PBEsol on r2SCAN geometries run on zirconium disilicide (ZrSi2) (Cmcm), vacancy-mediated Cr diffusion, replacing Zr, paired with a vacancy on the Zr sublattice, axis lengths c < a < b (remark: not checked against measurements; an upper bound; activation energies built on it missed their lab check) finished: activation energy for migration in the [100] direction = 4.31 eV, upper bound on E_m for in-plane migration in (010) = 4.56 eV, upper limit on the migration energy for diffusion in all three dimensions = 5.61 eV, highest saddle-point energy for solute jumps, relative to the most stable solute–vacancy pair = 3.24 eV